DFT results

Rb2TcBr5Cl (space group I4mm, #107) | r2SCAN+rVV10 | mean atomic spin moment of technetium including its induced spin density 3 μB
Na4Y3MnS8 (space group R-3m, #166) | DFT (r2SCAN) | E_form -1.85 eV per atom